DFT results

InPbCsBrCl5 (P1, #1) / DFT-PBEsol / ΔEf -1.38 eV atom⁻¹
(010)-oriented MoScB2 surface (Amm2, #38), film thickness 6.5 Å / DFT-r2SCAN / mean nearest-neighbour (NN) spacing 2.033 Å / slab thickness between the outermost nuclei 4.981 Å / shortest interatomic distance d_min 1.721 Å
GeTe2 (I-42d) / DFT-HSE06 / calculated maximum gap around the Fermi energy 0.377 eV / calculated energy gap between occupied and unoccupied states 0.377 eV [lab value: GeTe2 (phase not stated): optical gap = 0.81 eV (film, annealed at 160 °C, partly crystallised, Tauc plot)]
(001)-oriented ordered Mg2In2.5Ga0.5 surface (P-1, #2), film thickness 13.5 Å / MS-PBEl / workfunction 3.77 eV